Relaxed structures from a DFT study of interstitial Zn at the Ga core of the 30° Shockley partial in GaSb (F-43m)

They can include metastable forms and reference structures, such as a clean host or a free molecule. Learned potentials proposed many of the starting structures, and made any amorphous part.

The defect in the dipole's cell (Ga288Sb288Zn, charge +1), relaxed in r2SCAN:
577
Lattice="23.1983 -21.2788 1.0439 21.9976 21.2788 -0.9209 0 0 17.3492" pbc="T T T"
Sb 13.514 10.183 -0.391
Ga 31.076 11.063 -0.317
Sb 18.602 6.64 -0.201
Sb 26.128 6.626 -0.171
Ga 21.112 7.514 -0.168
Ga 28.622 7.507 -0.23
Sb 21.083 10.17 -0.181
Sb 28.59 10.158 -0.233
Ga 23.589 11.049 -0.177
Ga 16.038 11.06 -0.25
Sb 16.064 13.725 -0.214
Ga 26.09 14.59 -0.169
Ga 18.669 3.986 -0.129
Sb 23.59 13.706 -0.138
Ga 18.587 14.6 -0.149
Sb 26.119 17.246 -0.088
Sb 18.651 17.258 -0.051
Ga 23.828 0.433 0.046
Ga 21.173 18.158 -0.03
Sb 14.017 -0.48 0.148
Ga 16.459 0.452 0.057
Ga 14.036 -3.143 0.303
Ga 29.058 -3.098 0.257
Sb 34.219 -3.893 0.421
Ga 11.609 -6.826 0.499
Ga 34.203 -6.575 0.531
Sb 11.626 -4.212 0.506
Sb 9.078 -7.583 0.637
Ga 6.607 -3.128 0.769
Ga 36.757 -3.045 0.911
Sb 6.652 -0.45 0.932
Ga 4.217 0.484 1.046
Sb 44.593 -0.455 1.183
Ga 42.108 0.431 1.288
Sb 4.565 3.124 1.304
Sb 37.012 -0.442 1.428
Ga 7.12 3.992 1.373
Sb 7.178 6.653 1.477
Ga 37.35 4.069 1.639
Sb 37.357 6.705 1.655
Ga 9.714 7.502 1.69
Sb 12.358 3.047 1.829
Sb 34.85 3.241 1.783
Ga 32.363 7.564 1.798
Sb 32.342 10.204 1.826
Ga 12.253 11.1 1.75
Ga 14.864 3.979 1.946
Sb 14.809 6.638 1.859
Sb 29.885 6.641 1.93
Sb 17.308 10.179 1.93
Ga 27.339 11.039 1.945
Sb 10.367 -0.672 2.003
Ga 29.938 3.987 1.985
Sb 22.371 6.628 2.01
Ga 17.326 7.52 1.952
Ga 24.872 7.507 1.999
Sb 24.84 10.161 1.988
Ga 19.823 11.056 1.984
Sb 19.837 13.715 2.022
Sb 27.33 13.69 1.98
Ga 22.347 14.599 2.04
Sb 32.505 -0.452 2.078
Sb 19.939 3.094 2.063
Sb 27.458 3.09 2.058
Ga 22.441 3.974 2.073
Sb 22.4 17.257 2.131
Ga 24.906 18.154 2.107
Sb 25.126 -0.453 2.208
Ga 20.094 0.444 2.239
Ga 27.617 0.437 2.163
Sb 17.608 -0.447 2.286
Ga 12.735 0.44 2.261
Sb 20.255 -18.173 2.398
Ga 22.754 -17.267 2.351
Sb 22.832 -14.61 2.433
Ga 25.342 -13.725 2.441
Ga 22.831 -6.639 2.439
Sb 22.768 -3.985 2.368
Ga 17.753 -3.101 2.394
Ga 25.27 -3.105 2.371
Ga 34.827 0.686 2.403
Ga 17.853 -13.703 2.497
Sb 17.855 -11.053 2.521
Sb 25.367 -11.066 2.473
Ga 20.353 -10.173 2.474
Ga 27.882 -10.187 2.518
Sb 20.329 -7.52 2.456
Sb 27.874 -7.528 2.49
Ga 15.314 -6.66 2.536
Sb 15.271 -4.005 2.481
Sb 30.344 -3.983 2.469
Ga 32.856 -3.069 2.516
Ga 30.389 -6.644 2.571
Ga 10.336 -3.262 2.613
Sb 32.939 -11.096 2.683
Ga 12.85 -10.218 2.661
Sb 12.834 -7.576 2.692
Sb 35.476 -7.499 2.735
Ga 7.824 -6.713 2.822
Sb 7.84 -4.07 2.883
Ga 38.003 -6.631 2.986
Ga 8.112 0.456 2.992
Sb 38.055 -3.969 3.076
Ga 40.611 -3.096 3.164
Sb 3.053 -0.457 3.217
Ga 0.579 0.455 3.285
Sb 40.825 -0.453 3.409
Zn 38.388 0.428 3.535
Sb 8.431 3.071 3.527
Sb 38.538 3.071 3.745
Ga 36.119 7.561 3.847
Ga 10.997 3.887 3.921
Ga 33.615 4.152 3.94
Sb 10.993 6.577 3.891
Sb 13.515 10.182 3.946
Sb 33.6 6.766 3.977
Ga 13.512 7.503 4.002
Ga 31.091 11.059 4.017
Sb 31.196 3.105 4.144
Sb 18.595 6.633 4.137
Ga 28.631 7.519 4.105
Sb 28.596 10.17 4.104
Ga 16.036 11.064 4.086
Sb 16.058 13.73 4.117
Ga 31.278 0.435 4.244
Sb 16.149 3.093 4.158
Ga 18.663 3.976 4.212
Ga 26.2 3.974 4.222
Sb 26.137 6.628 4.164
Ga 21.107 7.511 4.17
Sb 21.084 10.169 4.154
Ga 23.591 11.052 4.16
Sb 23.601 13.71 4.196
Ga 18.581 14.6 4.194
Ga 26.105 14.597 4.166
Sb 26.156 17.257 4.244
Sb 23.71 3.089 4.251
Sb 18.638 17.257 4.286
Ga 21.156 18.155 4.312
Sb 28.814 -0.456 4.385
Sb 21.389 -0.449 4.393
Ga 16.291 0.448 4.425
Ga 23.874 0.438 4.368
Sb 23.996 -18.16 4.511
Ga 26.517 -17.259 4.524
Ga 21.508 -3.102 4.527
Sb 13.791 -0.474 4.542
Ga 18.996 -17.257 4.573
Sb 19.089 -14.603 4.648
Sb 26.594 -14.603 4.614
Ga 21.585 -13.716 4.609
Sb 21.602 -11.06 4.64
Ga 24.107 -10.179 4.637
Sb 24.089 -7.523 4.618
Ga 19.076 -6.644 4.626
Ga 26.6 -6.648 4.645
Sb 19.017 -3.99 4.56
Sb 26.542 -3.992 4.564
Ga 14.009 -3.124 4.644
Ga 29.05 -3.102 4.603
Ga 29.117 -13.723 4.679
Sb 29.154 -11.059 4.701
Ga 16.606 -10.182 4.702
Sb 16.582 -7.532 4.69
Sb 14.119 -11.084 4.796
Ga 31.679 -10.18 4.823
Sb 31.693 -7.503 4.766
Ga 11.546 -6.649 4.846
Sb 34.237 -3.883 4.76
Ga 34.213 -6.57 4.863
Sb 11.522 -3.979 4.859
Ga 34.883 0.726 4.901
Sb 9.071 -7.573 4.974
Ga 6.668 -3.142 5.099
Sb 6.917 -0.475 5.208
Ga 36.792 -3.057 5.259
Ga 4.418 0.455 5.335
Sb 44.518 -0.457 5.553
Ga 42.036 0.44 5.597
Sb 4.594 3.113 5.63
Sb 37.136 -0.436 5.728
Ga 7.136 3.984 5.691
Sb 7.19 6.648 5.801
Ga 37.369 4.072 5.899
Sb 37.36 6.705 6.003
Ga 9.722 7.502 6.02
Sb 34.878 3.21 6.067
Ga 12.254 11.101 6.086
Sb 12.319 3.029 6.185
Sb 14.796 6.622 6.202
Ga 32.352 7.575 6.171
Sb 32.34 10.211 6.179
Ga 14.844 3.955 6.291
Ga 29.932 3.989 6.303
Sb 22.373 6.628 6.344
Sb 29.878 6.642 6.27
Ga 17.317 7.509 6.289
Ga 24.874 7.506 6.332
Sb 17.305 10.171 6.263
Sb 24.838 10.159 6.324
Ga 19.823 11.048 6.319
Ga 27.337 11.035 6.284
Sb 27.324 13.685 6.324
Sb 32.715 -0.376 6.394
Sb 19.945 3.094 6.398
Sb 27.451 3.09 6.4
Ga 22.445 3.974 6.409
Sb 19.843 13.707 6.355
Ga 22.352 14.597 6.372
Ga 24.917 18.159 6.43
Ga 20.12 0.445 6.535
Ga 27.572 0.437 6.54
Sb 22.411 17.255 6.456
Sb 17.641 -0.452 6.557
Sb 25.094 -0.456 6.57
Sb 20.243 -18.17 6.717
Ga 22.748 -17.264 6.689
Sb 22.764 -3.987 6.711
Ga 17.755 -3.106 6.718
Ga 25.265 -3.108 6.713
Sb 22.828 -14.607 6.77
Ga 17.856 -13.704 6.829
Ga 25.338 -13.715 6.781
Sb 25.37 -11.056 6.81
Ga 20.353 -10.174 6.815
Sb 20.326 -7.521 6.8
Sb 27.887 -7.513 6.828
Ga 22.827 -6.642 6.781
Sb 15.275 -4.01 6.8
Sb 30.374 -3.953 6.806
Ga 12.567 0.424 6.761
Sb 17.855 -11.054 6.864
Ga 27.887 -10.176 6.858
Ga 15.32 -6.664 6.861
Ga 30.407 -6.621 6.907
Ga 32.894 -3.024 6.852
Sb 32.942 -11.096 7.018
Ga 12.85 -10.222 6.963
Sb 12.837 -7.582 6.957
Sb 35.473 -7.497 7.074
Ga 10.306 -3.257 7.138
Ga 7.818 -6.723 7.167
Ga 38.004 -6.649 7.329
Sb 7.816 -4.083 7.257
Sb 38.05 -3.984 7.431
Ga 40.595 -3.12 7.511
Sb 3.111 -0.45 7.479
Ga 7.939 0.482 7.496
Ga 0.635 0.459 7.562
Sb 10.29 -0.665 7.75
Sb 40.797 -0.458 7.781
Ga 35.114 0.725 7.795
Sb 8.392 3.094 7.883
Ga 38.315 0.462 7.986
Sb 38.503 3.134 8.085
Sb 10.983 6.584 8.232
Ga 36.114 7.575 8.188
Ga 10.975 3.899 8.27
Ga 33.625 4.039 8.306
Sb 33.624 6.689 8.304
Ga 13.507 7.505 8.339
Sb 13.515 10.183 8.282
Ga 28.621 7.507 8.448
Sb 28.59 10.158 8.443
Ga 16.041 11.054 8.422
Ga 31.074 11.064 8.357
Sb 16.167 3.09 8.493
Sb 31.17 3.116 8.479
Ga 18.669 3.986 8.545
Sb 18.602 6.64 8.472
Sb 26.126 6.626 8.504
Ga 21.112 7.514 8.506
Sb 21.083 10.17 8.492
Ga 23.589 11.049 8.497
Sb 16.069 13.719 8.452
Sb 23.591 13.706 8.536
Ga 18.592 14.595 8.525
Ga 26.09 14.59 8.505
Ga 31.362 0.469 8.556
Sb 23.705 3.087 8.591
Ga 26.197 3.974 8.564
Sb 26.119 17.246 8.586
Sb 18.66 17.254 8.618
Ga 21.181 18.155 8.642
Sb 28.882 -0.454 8.691
Sb 21.337 -0.448 8.743
Ga 23.827 0.434 8.72
Ga 16.459 0.452 8.731
Sb 24.009 -18.158 8.837
Ga 26.53 -17.261 8.848
Sb 14.017 -0.48 8.822
Ga 19.019 -17.278 8.91
Sb 26.601 -14.604 8.941
Ga 21.579 -13.726 8.947
Sb 19.001 -3.985 8.9
Sb 26.548 -3.988 8.9
Ga 21.495 -3.101 8.866
Ga 29.059 -3.103 8.938
Sb 19.077 -14.617 8.986
Ga 29.127 -13.732 9.009
Sb 21.601 -11.067 8.978
Sb 29.158 -11.065 9.036
Ga 16.595 -10.181 9.041
Ga 24.107 -10.182 8.976
Sb 16.566 -7.53 9.032
Sb 24.094 -7.525 8.954
Ga 19.061 -6.64 8.966
Ga 26.604 -6.646 8.98
Ga 14.035 -3.143 8.978
Sb 14.096 -11.057 9.137
Sb 31.693 -7.5 9.105
Sb 34.233 -3.875 9.109
Ga 31.681 -10.179 9.159
Ga 11.608 -6.826 9.175
Ga 34.213 -6.566 9.204
Sb 11.626 -4.212 9.181
Sb 9.078 -7.582 9.311
Ga 6.607 -3.128 9.443
Ga 36.786 -3.055 9.604
Sb 6.652 -0.45 9.606
Ga 4.217 0.484 9.719
Sb 44.6 -0.456 9.855
Ga 42.124 0.446 9.922
Sb 4.566 3.125 9.978
Ga 7.121 3.992 10.046
Sb 36.998 -0.418 10.161
Sb 7.179 6.653 10.151
Ga 37.326 4.051 10.296
Sb 37.356 6.69 10.337
Ga 9.715 7.502 10.364
Ga 12.255 11.098 10.424
Sb 12.358 3.047 10.503
Sb 34.844 3.199 10.486
Sb 14.809 6.638 10.533
Ga 32.355 7.57 10.477
Sb 32.34 10.208 10.5
Ga 14.864 3.978 10.62
Sb 29.883 6.636 10.606
Ga 17.327 7.518 10.626
Sb 17.309 10.177 10.604
Ga 27.337 11.039 10.62
Sb 10.367 -0.672 10.677
Sb 19.938 3.095 10.738
Sb 27.457 3.09 10.736
Ga 22.44 3.974 10.748
Ga 29.942 3.981 10.676
Sb 22.37 6.628 10.684
Ga 24.871 7.507 10.674
Sb 24.839 10.161 10.662
Ga 19.824 11.054 10.659
Sb 19.839 13.713 10.699
Sb 27.329 13.691 10.654
Ga 22.349 14.598 10.715
Sb 32.546 -0.436 10.783
Ga 27.608 0.437 10.847
Sb 22.401 17.256 10.807
Ga 24.907 18.154 10.782
Sb 25.12 -0.455 10.883
Ga 12.735 0.44 10.935
Ga 20.093 0.445 10.912
Ga 22.766 -17.266 11.021
Sb 22.766 -3.986 11.043
Ga 25.268 -3.107 11.047
Sb 17.607 -0.447 10.96
Sb 20.262 -18.167 11.058
Sb 22.833 -14.61 11.105
Ga 25.344 -13.724 11.115
Sb 25.368 -11.065 11.147
Ga 20.351 -10.177 11.148
Sb 20.327 -7.523 11.13
Ga 22.829 -6.642 11.114
Sb 30.351 -3.979 11.149
Ga 17.752 -3.101 11.069
Ga 17.851 -13.712 11.17
Sb 17.853 -11.061 11.196
Ga 27.884 -10.186 11.192
Sb 27.876 -7.526 11.165
Ga 15.314 -6.659 11.211
Ga 30.393 -6.64 11.247
Sb 15.271 -4.005 11.156
Ga 32.862 -3.056 11.202
Ga 12.849 -10.217 11.338
Ga 10.336 -3.261 11.287
Sb 32.94 -11.096 11.357
Sb 12.833 -7.575 11.368
Sb 35.477 -7.5 11.411
Ga 34.841 0.69 11.388
Ga 7.824 -6.712 11.496
Sb 7.84 -4.069 11.557
Ga 38.012 -6.659 11.657
Ga 8.111 0.455 11.666
Sb 38.07 -3.996 11.752
Ga 40.618 -3.13 11.842
Sb 3.053 -0.457 11.891
Ga 0.581 0.457 11.96
Sb 40.917 -0.478 12.088
Sb 8.43 3.071 12.201
Ga 38.462 0.399 12.254
Sb 38.544 3.091 12.419
Ga 36.114 7.558 12.524
Ga 10.997 3.886 12.595
Ga 33.627 4.158 12.65
Sb 10.993 6.577 12.565
Sb 33.594 6.768 12.647
Sb 13.515 10.181 12.621
Ga 13.512 7.502 12.676
Ga 31.089 11.061 12.692
Sb 16.148 3.093 12.833
Sb 31.207 3.089 12.825
Sb 18.595 6.634 12.813
Sb 26.136 6.628 12.839
Ga 21.106 7.511 12.845
Ga 28.63 7.52 12.781
Sb 21.084 10.168 12.829
Sb 28.595 10.171 12.778
Ga 16.038 11.058 12.761
Ga 23.59 11.051 12.835
Sb 16.061 13.723 12.797
Ga 26.105 14.597 12.841
Sb 23.708 3.089 12.926
Ga 18.662 3.977 12.887
Ga 26.199 3.974 12.899
Sb 23.601 13.71 12.872
Ga 18.583 14.597 12.872
Sb 26.155 17.257 12.92
Ga 23.869 0.438 13.043
Ga 31.284 0.407 12.961
Sb 18.64 17.255 12.975
Ga 21.159 18.152 12.99
Sb 28.81 -0.456 13.057
Sb 21.385 -0.449 13.068
Ga 16.291 0.448 13.1
Sb 23.999 -18.159 13.186
Ga 19.027 -17.271 13.249
Ga 26.52 -17.259 13.198
Sb 19.015 -3.991 13.235
Sb 26.539 -3.995 13.238
Ga 21.506 -3.102 13.202
Sb 13.79 -0.473 13.217
Sb 19.086 -14.613 13.323
Sb 26.595 -14.602 13.288
Ga 21.585 -13.724 13.283
Sb 21.599 -11.065 13.315
Ga 24.105 -10.183 13.312
Sb 24.087 -7.526 13.292
Ga 26.598 -6.651 13.318
Ga 19.075 -6.645 13.301
Ga 14.008 -3.123 13.319
Ga 29.045 -3.102 13.278
Ga 29.118 -13.723 13.353
Sb 29.155 -11.059 13.375
Ga 16.606 -10.183 13.376
Sb 16.582 -7.533 13.364
Sb 31.696 -7.501 13.441
Sb 34.246 -3.88 13.438
Sb 14.119 -11.087 13.47
Ga 31.681 -10.179 13.498
Ga 11.545 -6.647 13.521
Ga 34.218 -6.567 13.54
Sb 11.521 -3.977 13.534
Sb 9.07 -7.571 13.649
Ga 6.667 -3.142 13.774
Ga 36.817 -3.083 13.922
Sb 6.917 -0.475 13.883
Ga 34.895 0.696 13.895
Ga 4.417 0.455 14.01
Sb 44.526 -0.459 14.232
Ga 42.051 0.446 14.326
Sb 4.593 3.113 14.306
Sb 37.183 -0.468 14.395
Ga 7.135 3.983 14.365
Sb 7.189 6.647 14.476
Ga 37.351 4.061 14.605
Sb 34.877 3.205 14.746
Sb 37.366 6.698 14.671
Ga 9.721 7.501 14.694
Ga 32.351 7.577 14.845
Ga 12.253 11.098 14.761
Sb 12.319 3.029 14.86
Sb 14.796 6.622 14.877
Sb 29.878 6.641 14.942
Sb 17.304 10.172 14.942
Sb 32.339 10.213 14.852
Ga 14.844 3.955 14.966
Ga 29.936 3.986 14.972
Sb 22.373 6.628 15.019
Ga 17.316 7.51 14.966
Ga 24.874 7.506 15.007
Sb 24.838 10.159 14.999
Ga 19.822 11.048 14.995
Ga 27.337 11.035 14.959
Sb 19.842 13.707 15.033
Sb 27.324 13.685 14.999
Ga 22.352 14.597 15.049
Sb 32.731 -0.389 15.076
Sb 19.944 3.094 15.073
Sb 27.453 3.09 15.073
Ga 22.443 3.974 15.084
Sb 22.41 17.255 15.136
Ga 24.916 18.159 15.107
Sb 17.641 -0.452 15.232
Sb 25.089 -0.457 15.243
Ga 20.119 0.445 15.211
Ga 27.565 0.436 15.21
Sb 20.251 -18.165 15.406
Ga 22.757 -17.263 15.367
Sb 22.828 -14.607 15.447
Sb 22.763 -3.988 15.385
Ga 17.755 -3.105 15.392
Ga 25.263 -3.108 15.386
Ga 12.567 0.424 15.436
Ga 17.859 -13.706 15.507
Ga 25.338 -13.716 15.455
Sb 17.856 -11.056 15.538
Sb 25.369 -11.058 15.484
Ga 20.353 -10.175 15.489
Ga 27.885 -10.179 15.532
Sb 20.326 -7.522 15.474
Sb 27.884 -7.517 15.501
Ga 15.32 -6.663 15.534
Ga 22.827 -6.642 15.455
Sb 15.274 -4.01 15.475
Sb 30.369 -3.96 15.476
Ga 32.884 -3.025 15.521
Ga 12.849 -10.22 15.635
Sb 12.837 -7.58 15.63
Ga 30.403 -6.626 15.58
Sb 32.941 -11.099 15.693
Sb 35.471 -7.502 15.752
Ga 7.818 -6.723 15.843
Ga 10.305 -3.256 15.813
Sb 7.816 -4.083 15.932
Ga 38.002 -6.655 16.005
Sb 38.046 -3.994 16.111
Ga 40.587 -3.108 16.193
Sb 3.111 -0.45 16.155
Ga 0.636 0.458 16.247
Ga 7.938 0.482 16.171
Sb 10.29 -0.664 16.425
Sb 40.777 -0.447 16.48
Ga 38.28 0.467 16.642
Sb 8.391 3.094 16.558
Sb 38.513 3.132 16.771
Ga 10.975 3.899 16.945
Ga 33.638 4.033 16.949
Sb 10.982 6.584 16.907
Ga 36.111 7.574 16.855
Sb 33.622 6.683 16.971
Ga 13.506 7.505 17.015
Sb 31.177 3.122 17.147
Ga 31.372 0.475 17.197
Sb 16.167 3.09 17.169
Ga 26.197 3.973 17.235
Sb 23.705 3.086 17.266
Sb 21.338 -0.448 17.419
Sb 28.888 -0.448 17.352
Sb 24.008 -18.159 17.518
Ga 26.528 -17.262 17.525
Ga 21.495 -3.101 17.54
Ga 19.019 -17.276 17.598
Sb 26.599 -14.605 17.617
Ga 21.58 -13.724 17.625
Sb 24.094 -7.523 17.629
Ga 19.062 -6.64 17.64
Sb 19.002 -3.985 17.574
Sb 26.548 -3.987 17.572
Sb 19.08 -14.615 17.665
Ga 29.125 -13.735 17.683
Sb 21.603 -11.066 17.653
Sb 29.155 -11.068 17.71
Ga 16.595 -10.181 17.714
Ga 24.108 -10.181 17.651
Sb 16.567 -7.529 17.705
Ga 26.604 -6.644 17.654
Sb 14.096 -11.057 17.806
Ga 31.677 -10.185 17.833
Sb 31.687 -7.508 17.778
